When Cu on the Cd site in cadmium diarsenide (CdAs2) [I4_122] (site fraction 1/8) is calculated with HSE06 hybrid DFT, the calculated maximum gap around the Fermi energy is 0.868 eV and the calculated highest occupied to lowest unoccupied eigenvalue gap is 0.000 eV. As measured, undoped CdAs2 (I4122) has a band gap of 1.0 eV (approximate value, crystalline).

We ran DFT (PBEsol) on Te on the Nb site (6-fold site) in hexagonal perovskite Ba5Nb4O15 (site fraction 1/4) and found that its cell spin magnetic moment is 0.999 Bohr magnetons and its maximum local spin moment is 0.160 Bohr magnetons.

We ran r2SCAN meta-GGA on Ru2PtNiAl4 [R-3m] and found that its density of electronic states g(E) within roughly 0.2 eV on either side of the Fermi level is 0.367 states/eV per atom.

When CrCdO6I(11-20) [P312] (5.1 Å thick) is calculated with r2SCAN+rVV10 (remark: not the ground state), the maximum local spin moment is 0.835 Bohr magnetons.